Calculated properties

- BC3K2N3 in #43: r2SCAN high-frequency dielectric constant 2.88
- BKNa2O3 in #59: r2SCAN electron DOS mass 0.52 m_0, lightest principal electron mass 0.45 m_0, heaviest principal electron mass 0.59 m_0, energy separation to the next conduction band at the CBM 2.81 eV, hole DOS mass 3.15 m_0, minimum eigenvalue of the hole effective-mass tensor 1.85 m_0
- NaBeSb in P63/mmc: HSE06 net magnetic moment μ 0.0 μB per atom
- KMnTe2 in #119: r2SCAN formation energy per atom -0.7 eV per atom
- CaGa2Pt2 in #139, wavelength: 633, thickness: 10: PBEsol smallest principal value of ħω_p 4.91 eV, E_p,mid/E_p,max of the three principal plasma energies 1, R(633 nm) 73 %, quasi-static Q_LSPR (−ε_1/ε_2) at 633 nm 1.26, CIE L* 83, redness (a*) 6
- AsBa2LuO6 in #225: a calculation of effective masses (r²SCAN on HSE06's structure, without spin-orbit coupling) minimum eigenvalue of the hole effective-mass tensor 2.64 m_0, largest principal effective mass of holes 2.64 m_0, splitting between the top two valence bands at the VBM 0.00 eV, closest approach in energy of the next band to the lowest conduction band in the vicinity of the CBM 1.41 eV, minimum splitting between the top two valence bands near the VBM 0.00 eV, energy separation between the CBM and the opposite-spin conduction band edge 0.00 eV
- K3S3Sn in #12: r²SCAN+rVV10 net magnetic moment μ 0.0 μB per atom
- Mg2ZrS4 in Cmmm: LDA net magnetic moment μ 0.0 μB per atom
- BiSb2 in #164: r²SCAN+rVV10, from the optical spectrum intraband plasma energy ħω_p 1.96 eV
- Al2Ge2Sr3 in #71: PBEsol with the coupling to phonons Sommerfeld coefficient 5.75 mJ/(mol K²)
- corundum-type Ti2O3 in R-3c: r2SCAN formation energy per atom -3.2 eV per atom [measured: formation enthalpy = -1520.9 kJ/mol (β, 298 K)]
- Cs2NiAs2 in Cmcm: HSE06 computed band-gap energy 1.6 eV
- FMoNaO3 in #11: HSE06 (remark: without LO-TO splitting) highest optical phonon frequency at Γ 1051 cm^-1
- Ag3BH4K2 in #156: r²SCAN+rVV10 net magnetic moment μ 0.0 μB per atom
- Cu2AuNbSe4 in P-42m: r2SCAN net magnetic moment μ 0.0 μB per atom
- As2LuSc in #166: PBEsol electron-phonon resistivity at 300 K 15 μΩ-cm
- CrB-type AlHf in #63, wavelength: 633, thickness: 10: r²SCAN+rVV10 chroma in the L*a*b* color space 2, solar absorptivity of a planar surface 46 %, visible light transmittance of a film 10 nm thick 27 %, hyperbolic bandwidth 0.00 eV, difference in reflectivity between polarization directions at a wavelength of 633 nm 6 points
- GaLi2Pt in #216: PBEsol ω_log 13.2 meV, London penetration depth λ_L in the clean limit 31 nm, clean-limit coherence length 3379 nm, twice the first moment of the Eliashberg function α²F(ω) 213 meV²
- Ca3PSb in #221: r²SCAN+rVV10 formation energy per atom -1.2 eV per atom
- La2O4Zn in #164: r2SCAN density ρ 5.35 g cm⁻³, energy relative to the most stable decomposition products 85 meV per atom
- CoNi4O5 in #87: r²SCAN+U highest magnetic moment on any atom 2.57 μB, μ_0M_s 0.00 T, energy of the lowest non-ferromagnetic order relative to the ferromagnetic state -100 meV per magnetic atom
- KLiWO4 (lithium potassium tungstate) in #9: r2SCAN density ρ 4.16 g cm⁻³, energy relative to the most stable decomposition products -1 meV per atom, atomization energy per atom 5.51 eV per atom
- C2GaNb4Zn in #187: r2SCAN r2SCAN plasma frequency 3.29 eV, electrical resistivity of a square nanowire 8 nm wide at 300 K (r2SCAN) 44.6 μΩ-cm, electron-phonon resistivity at 77 K in the Ziman approximation 6.21 μΩ-cm, phonon-limited temperature coefficient of resistivity α (r2SCAN, 300 K) 0.39 % per K, τ_Drude (300 K, r2SCAN) 10.6 fs, resistivity ratio of the least conductive to the most conductive direction at the r2SCAN level 4.69
- HfLu2O6Rb2 in #8: r²SCAN, of the electrons alone, at long wavelengths optical birefringence 0.188, index of refraction (n) 1.822